DFT-r2SCAN gives an In atom (neighbours O at 2.05, 2.05, 2.06, 2.21 and 2.30 Å; nearest metal Zn at 3.12 Å; 2.61 Å from the defect) at interstitial H (charge +1; as a hydroxyl; nearest metals In at 2.6 Å, In at 2.7 Å, In at 2.7 Å, Zn at 2.7 Å and Zn at 3.6 Å) in low-density amorphous InGaZnO4 (5.24 g/cm³) (remark: not checked against measurements; a learned potential made the glass; without the cell's charged background, about 0.2 eV higher per unit of positive charge; with the core hole its sign may differ) an initial-state In 1s binding energy relative to the average for indium in the defect-free film of 0.02 eV and an initial-state ΔBE(In 1s) vs. the same atom without the defect of 0.58 eV.